Q: What does PBEsol+DMFT give for a (10-10)-oriented film of Ru5W (about 8 Å thick ({11-20} on the underlying hexagonal axes), with Co for the outermost Ru)?
A: The theoretical band gap is 0.0 eV.